Computed values

Formula	Case	Functional	Remark	C 1s BE shift relative to the C site in gaseous H(hfac) with bonds to 3 F and C and heavy-atom neighbors at 1.32, 1.34, 1.35 and 1.54 Å [eV]
hydroxylated monoclinic HfO2(001), with 7.6 bridging OH per nm²	C atom (bonded to 3 F and C; C-F 1.32 to 1.38 Å, C-C 1.56 Å) of intact adsorbed hexafluoroacetylacetone (enol), coverage 0.95 per nm²	PBEsol ΔSCF on r2SCAN+rVV10 geometries	not checked against measurements; at best metastable, as a reacted form is lower	-0.98